Calculated properties

TiCoNiZn (F-43m) was studied in DFT (PBEsol) (remark: without LO-TO splitting), where its highest Γ-point phonon frequency equals 268 cm-1.
NiGa2Al (Cmcm) was studied in DFT (PBEsol) (remark: without LO-TO splitting), where its highest Γ-point phonon frequency equals 291 cm-1.
Sc3MnNi2 (P4/mmm) was studied in DFT (PBEsol) (remark: without LO-TO splitting), where its highest Γ-point phonon frequency equals 280 cm-1.
ZrWGe (Pnma) was studied in DFT (PBEsol) (remark: without LO-TO splitting), where its highest Γ-point phonon frequency equals 279 cm-1.
Within DFT (PBEsol), InGa2AlS6 (C2/c) (remark: without LO-TO splitting) is found to have a highest Γ-point phonon frequency of 389 cm-1.
Ca2HfPbO6 (P2_1/c) was studied in MACE-MPA-0 (machine-learned potential) (remark: without LO-TO splitting), where its highest Γ-point phonon frequency equals 701 cm-1.
Within SevenNet-0 (machine-learned potential), Hf2CrB6 (P6/mmm) (remark: without LO-TO splitting) is found to have a highest Γ-point phonon frequency of 983 cm-1.
Within DFT (PBEsol), HfRhCoGa (F-43m) (remark: without LO-TO splitting) is found to have a highest Γ-point phonon frequency of 194 cm-1.
Within PET-OMAD-S (machine-learned potential), Sc6IrSb2 (P-62m) (remark: without LO-TO splitting) is found to have a highest Γ-point phonon frequency of 270 cm-1.
Within PET-OMat-S+D3(BJ) (machine-learned potential), Bi5SbSe2Te7 (Cm) (remark: without LO-TO splitting) is found to have a highest Γ-point phonon frequency of 155 cm-1.
FrSnTe3 (P-1) was studied in DFT (PBEsol) (remark: doubtful: it relaxed to a cell whose proportions differ from the given one's by over 8%; without LO-TO splitting), where its highest Γ-point phonon frequency equals 195 cm-1.
Tl5Br4I (I4/mmm) was studied in PET-MAD-S 1.6 (machine-learned potential) (remark: without LO-TO splitting), where its highest Γ-point phonon frequency equals 103 cm-1.
Within DFT (PBEsol), Sc3RhNi2 (P4/mmm) (remark: without LO-TO splitting) is found to have a highest Γ-point phonon frequency of 290 cm-1.
CoAuIn (P3m1) was studied in MACE-MPA-0 (machine-learned potential) (remark: without LO-TO splitting), where its highest Γ-point phonon frequency equals 164 cm-1.
Hf3Ti2S10 (C2/m) was studied in PET-MAD-S 1.6+D3(BJ) (machine-learned potential) (remark: without LO-TO splitting), where its highest Γ-point phonon frequency equals 365 cm-1.
Within PET-OMat-S (machine-learned potential), MgCuAs (P6_3mc) (remark: without LO-TO splitting) is found to have a highest Γ-point phonon frequency of 272 cm-1.
Within Stillinger-Weber (force field), Cd5S4Se (I-4) (remark: without LO-TO splitting) is found to have a highest Γ-point phonon frequency of 376 cm-1.
Hf5C4N (Immm) was studied in DFT (PBEsol) (remark: without LO-TO splitting), where its highest Γ-point phonon frequency equals 646 cm-1.
Hf4ZrSe10 (C2/m) was studied in PET-OMAD-S+D3(BJ) (machine-learned potential) (remark: without LO-TO splitting), where its highest Γ-point phonon frequency equals 237 cm-1.
CdHg4SSe4 (Imm2) was studied in Stillinger-Weber (force field) (remark: without LO-TO splitting), where its highest Γ-point phonon frequency equals 336 cm-1.
CoNi4 (R-3m) was studied in MEAM (force field) (remark: without LO-TO splitting), where its highest Γ-point phonon frequency equals 301 cm-1.
Within DFT (PBEsol), CaPtZnAl2 (I4mm) (remark: without LO-TO splitting) is found to have a highest Γ-point phonon frequency of 321 cm-1.
Ti4TaN4 (I4/m) was studied in DFT (PBEsol) (remark: without LO-TO splitting), where its highest Γ-point phonon frequency equals 627 cm-1.
Within PET-OMAD-S (machine-learned potential), W2MoGe3Si3 (I4mm) (remark: without LO-TO splitting) is found to have a highest Γ-point phonon frequency of 387 cm-1.